TiMnCl$_6$ (#148) by HSE06+BSE => exciton binding energy (lowest direct state) 0.665 eV, lowest dipole-allowed exciton energy 2.246 eV, strong-absorption onset (α = 10 μm⁻¹) 2.177 eV
Ti$_3$V$_2$Si$_4$ (#14), +0.75% biaxial strain in the (001) plane by r2SCAN meta-GGA => N(E) within ~0.4 eV of E$_F$ 0.487 states/eV per atom, strain energy per atom 1.760 meV/atom, average of the two in-plane principal stresses (tension taken as positive) 2.696 GPa